Compound, Space group, Method, Result
LaY₂Pd₉, No. 166, DFT-r2SCAN, formation enthalpy -0.76 eV/atom
Ra₂SrSc₂O₆, No. 139, DFT-r2SCAN, mean atoms-in-molecules (AIM) charge on Ra 1.56 e; mean atoms-in-molecules (AIM) charge on Sr 1.59 e; mean atoms-in-molecules (AIM) charge on Sc 1.99 e; mean atoms-in-molecules (AIM) charge on O -1.45 e
ScZrFe₂Ge₂C, No. 8, DFT-r2SCAN, density of states at the Fermi energy 0.34 per eV per atom
Sr₃Pd₇In₂, No. 166, DFT-r2SCAN, Re ε_r at 633 nm wavelength -3.4; ε_2 at 633 nm 19